Simulation summary

At the r2SCAN+rVV10, for the best-conducting or the mean polarisation level, Lu2In3Sn3 (R-3m) shows an energy of the lowest plasmon for the best-conducting or the mean polarisation of 13.35 eV.

According to r2SCAN, for the best-conducting or the mean polarisation, LiRu2As (Fm-3m) has an energy of the lowest plasmon for the best-conducting or the mean polarisation of 1.89 eV.

According to r2SCAN, for the best-conducting or the mean polarisation, Hf2TaN4 (C2/m) has an energy of the lowest plasmon for the best-conducting or the mean polarisation of 16.30 eV.

According to r2SCAN, for the best-conducting or the mean polarisation, YPdGa (Pnma) (remark: above a zero of ε1 at 2.45 eV that is too damped to count) has an energy of the lowest plasmon for the best-conducting or the mean polarisation of 13.25 eV.